Simulation summary

According to r2SCAN+rVV10, a 180° domain wall on the (010) plane of Pca2_1 ZrO2 (with the tetragonal pattern reversed and the polar layers in register, which is locally Pbca, strained across the polar axis by 0% along a and +3% along b) has a Zr mean bond length (domain interior) of 2.175 Å, a mean bond distance around Zr atoms at the domain wall of 2.172 Å and a ⟨d(Zr)⟩, saddle point of wall motion of 2.164 Å.